## clean (0001) surface of ruthenium, surface Ru atom (bonded to 9 Ru, and to Cl and Hf of the adsorbate; level with the adsorbate-free surface's top heavy atom) beside intact adsorbed HfCl4, surface coverage 0.99 nm⁻²
PBEsol ΔSCF on r2SCAN+rVV10 geometries results
remark: its lab check passed, but had no case like this
Fermi-referenced Ru 3d5/2 XPS binding energy calibrated to a single measured peak: 279.78 eV
Ru 3d5/2 core-level shift with respect to the substrate line: -0.21 eV